Calculated properties

compound & symmetry & functional & mean Bader basin volume V$_{Bader}$ of Na [Å^3] & mean Bader basin volume V$_{Bader}$ of Sc [Å^3] & mean Bader basin volume V$_{Bader}$ of Ac [Å^3] & mean Bader basin volume V$_{Bader}$ of Te [Å^3] \\
\hline
Na$_{3}$AcSc$_{2}$Te$_{6}$ & C2/m & r2SCAN+rVV10 & 10.2 & 12.2 & 26.5 & 48.7 \\